First-principles data

## wurtzite gallium(III) nitride (space group P6<sub>3</sub>mc), substitutional boron on the gallium site neighboring substitutional aluminum on the gallium site, charge +1, spin 1/2, about Cs symmetry, nucleus: N with 1 Al at 1.89 Å and 3 Ga at 1.95 to 1.96 Å, 2.89 Å from the atom with the most spin
HSE06 results
isotropic part of the nitrogen-14 hyperfine tensor: 4.45 MHz
¹⁴N dipolar HFCC A<sub>dip</sub> (A∥ = A<sub>iso</sub> + 2A_dip): 2.40 MHz
C<sub>Q</sub>(¹⁴N): -0.78 MHz
η<sub>EFG</sub>: 0.17
N↑ − N↓ in the atom's Voronoi cell: 0.041 electrons
spin-up minus spin-down s occupation in the atom's PAW sphere: 0.002 electrons

## h-BN (space group P63/mmc), N on B's site next to O on N's site, at the measured lattice, charge 0, spin 1/2, about Cs symmetry, nucleus: N with 2 N at 1.39 Å, part of the defect and with the most spin
PBEsol on HSE06 geometries results
isotropic part of the nitrogen-14 hyperfine tensor: 24.3 MHz
¹⁴N dipolar HFCC A<sub>dip</sub> (A∥ = A<sub>iso</sub> + 2A_dip): 35.4 MHz
C<sub>Q</sub>(¹⁴N): 4.45 MHz
N↑ − N↓ in the atom's Voronoi cell: 0.596 electrons